DFT results

According to HSE06, the (P_Te–V_Zn) defect complex in zinc telluride (remark: P_Te–v_Zn can rearrange into a lower defect) has a metastable (0/1−) charge transition level above the VBM of 0.21 eV and a metastable (0/1−) charge transition level below the CBM of 2.02 eV.

According to r2SCAN+rVV10, the (11-1) surface plane of AgAlTeS [Cc] (outermost layer Te, subsurface Al, from the bulk band edges) has an ionization potential of 5.80 eV.

According to r2SCAN with HSE06 band edges, interstitial N in YWN3 [P21/m] (remark: further charges may be stable) has a 0–0 transition energy for hole capture starting from charge state 0 of 1.24 eV and a lattice relaxation energy for hole capture by the 0 charge state of 0.97 eV.

At the r2SCAN+rVV10 level, the (-211) surface plane of AgCu3In4Te8 [P1] (outermost layer 2 Te, subsurface AgCu3In4Te4, from the bulk band edges) shows an ionization potential of 4.86 eV.

According to r²SCAN, the (221) surface of CuWO4 [P-1] (ending in 2 O over CuO) has a local magnetic moment of the topmost Cu atoms of 0.61 μB.

At the r²SCAN level, a dilute solid solution of iridium in Ta3B2 [P4/mbm] (remark: it replaces Ta) shows a solution energy at the solubility limit of 1.46 eV and a volume change of -4.1 Å³ per solute atom.

According to HSE06, a random alloy of HfSe1.926O0.074 [P-3m1] (remark: The cell didn't keep the structure that is given, since its atoms moved up to 0.9 Å from their sites, so its values are those of a distorted form) has a calculated energy band gap of 1.25 eV.

According to r²SCAN, the (100) surface plane of Ca2YGa8 [Immm] (outermost layer Ca2YGa8, subsurface Ca2YGa8) has a Ca surface-atom displacement along the outward normal, referenced to the slab center of -0.02 angstrom and an Y surface-atom displacement along the outward normal, referenced to the slab center of -0.11 angstrom.